A substitutional B impurity at the Ga site complexed with a substitutional Zn impurity at the Ga site in wurtzite GaN (charge 0, spin 1/2, about C1 symmetry, nucleus: N with 3 Ga at 1.93 to 1.94 Å, with the most spin) was studied in PBEsol on HSE06 geometries, where its isotropic ¹⁴N hyperfine coupling a equals 18.9 MHz, its axial ¹⁴N hyperfine coupling b (A∥ = a + 2b) equals 27.3 MHz, its quadrupole coupling eQVzz/h of ¹⁴N equals 2.64 MHz and its net spin on the atom (in its Voronoi cell) equals 0.601 electrons.
Within DD-PBE0 on HSE06 geometries, Ca on Al's site next to a vacancy of N in wurtzite AlN in P63mc (charge -1, spin 1/2, about C1 symmetry, nucleus: N with 4 Al at 1.88 Å, 1.88 Å from the atom with the most spin) is found to have an isotropic ¹⁴N hyperfine coupling a of 16.2 MHz, an axial ¹⁴N hyperfine coupling b (A∥ = a + 2b) of 1.70 MHz, a quadrupole coupling eQVzz/h of ¹⁴N of -0.15 MHz and a net spin on the atom (in its Voronoi cell) of 0.036 electrons.
O on N's site next to O on N's site in h-BN in P63/mmc (at the measured lattice, charge +1, spin 1/2, about Cs symmetry, nucleus: N with 3 B at 1.44 to 1.46 Å, 1.46 Å from the atom with the most spin) was studied in PBEsol on HSE06 geometries, where its isotropic ¹⁴N hyperfine coupling a equals 9.36 MHz, its axial ¹⁴N hyperfine coupling b (A∥ = a + 2b) equals 1.70 MHz, its quadrupole coupling eQVzz/h of ¹⁴N equals -0.62 MHz and its net spin on the atom (in its Voronoi cell) equals 0.034 electrons.